Calculated properties

Hg3Ga (Pm-3m) / DFT-r2SCAN / density 11.61 g/cm³ / states at Fermi level 0.285 per eV per atom
Si₂SBr₂ (No. 63) / r2SCAN+rVV10 / density 2.93 g/cm³ / energy above competing phases 65 meV/atom / cohesive energy 3.74 eV/atom